First-principles data

m-HfO2, complex formed by a substitutional Si impurity at the Hf site and a substitutional Sc impurity at the Hf site
functional: r2SCAN
transition level above valence band (0/-1): 0.41 eV
transition level above valence band (-1/-2): 4.00 eV

BaMo3O10 (space group P21/c, #14), Ba interstitial
functional: r2SCAN with HSE06 band edges
remark: further charges may be stable
transition level above valence band (+2/+1): 2.75 eV
transition level below conduction band (+2/+1): 1.02 eV

Cd4Se3S (space group Pmn21), S vacancy
functional: HSE06
remark: further charges may be stable
transition level above valence band (+2/0): 1.07 eV
transition level below conduction band (+2/0): 0.65 eV

wurtzite AlN (space group P63mc, #186), substitutional Mg impurity at the Al site
functional: PBE0
transition level above valence band (0/-1): 1.04 eV
lab value: AlN (wurtzite, P63mc): defect level above the valence band 510 meV (for Mg, acceptor activation energy)

Be2PN3 (space group Cmc21), Si on N's site, site 4a at 0 0.35 0.86
functional: HSE06
remark: further charges may be stable
transition level above valence band (+3/+1): 2.28 eV
transition level below conduction band (+3/+1): 4.05 eV
transition level above valence band (+1/0): 2.34 eV
transition level below conduction band (+1/0): 3.99 eV
transition level above valence band (0/-1): 3.60 eV
transition level below conduction band (0/-1): 2.73 eV

Hf2TiS6 (space group C2/m, #12), substitutional F impurity at the S site, Wyckoff site 4i, x = 0.37, y = 0, z = 0.98
functional: HSE06
remark: further charges may be stable
transition level above valence band (+1/0): 0.85 eV
transition level below conduction band (+1/0): 0.46 eV

C7H14N2O4 (space group P-1, #2), missing H atom, Wyckoff site 2i, x = -0.01, y = 0.18, z = 0.97
functional: r2SCAN+rVV10 with HSE06 band edges
transition level above valence band (+1/0): 1.25 eV
transition level below conduction band (+1/0): 4.74 eV
transition level above valence band (0/-1): 2.41 eV
transition level below conduction band (0/-1): 3.58 eV

AgGa3As2Se2 (space group P-4m2, #115), substitutional Sr impurity at the Ag site
functional: HSE06
transition level above valence band (+1/0): 0.94 eV
transition level below conduction band (+1/0): 0.00 eV